DFT results

HISS predicts that a Ga dangling bond with three N back-bonds plus an added H atom near the interface between Si₃N₄ and the polar faces of GaN (0.6 Å into the GaN from interface 1, the Ga face, (0001), of GaN against Si3N4) (remark: one site in one model; one charge is only metastable; a lower structure may be missing; the passivant doesn't stay bonded at the defect; a form with H as a separate proton is probably lower; the defect moves or rebonds away from this site; the same calculation in HSE06 missed its lab check) has a thermodynamic charge transition level ε(0/-1) referenced to the GaN valence band maximum of 5.94 eV. TASK predicts that a near-interface V_Ga at SiO₂/GaN(1-100) (6.2 Å into the GaN from interface 2, at a site bonded to 4 N) (remark: one site in one model; one charge is only metastable; the defect moves or rebonds away from this site; the same calculation in HSE06 missed its lab check) has a thermodynamic charge transition level ε(+2/0) referenced to the GaN valence band maximum of -0.12 eV. DFT-HSE06 gives a near-interface V_Ga at Al₂SiO₅/GaN(0001) (0.8 Å into the GaN from interface 1, the Ga face, (0001), of GaN against Al2SiO5, at a site bonded to 3 N + 1 O) (remark: one site in one model; this method missed its lab check) a thermodynamic charge transition level ε(+1/-1) referenced to the GaN valence band maximum of 1.36 eV, an Ec − E(+1/-1), GaN of 1.85 eV, a thermodynamic transition level ε(+1/-1) relative to the valence band maximum of amorphous Al₂SiO₅ of 2.14 eV, a trap depth below the conduction band of amorphous Al₂SiO₅, +1/-1 transition of 3.57 eV, a thermodynamic charge transition level ε(-1/-2) referenced to the GaN valence band maximum of 1.88 eV and an Ec − E(-1/-2), GaN of 1.34 eV. TASK gives an O vacancy with 2 N in place of 2 O beside it near the interface of Al2O3 on GaN(0001) (0.8 Å into the amorphous Al2O3 from interface 1, the Ga face, (0001), of GaN against Al2O3) (remark: one site in one model; a metastable level in HSE06; its depth differs with its charge; the same calculation in HSE06 missed its lab check) a thermodynamic charge transition level ε(-1/-2) referenced to the GaN valence band maximum of 1.97 eV. TASK gives an O vacancy near the interface of HfO2 on GaN(0001) (0.8 Å into the amorphous HfO2 from interface 1, the Ga face, (0001), of GaN against HfO2, at a site bonded to 1 Ga + 2 Hf) (remark: one site in one model; a metastable level in HSE06; includes a wider rearrangement of the stack; not converged with the cell's size; the same calculation in HSE06 missed its lab check) a thermodynamic charge transition level ε(+1/0) referenced to the GaN valence band maximum of 1.59 eV.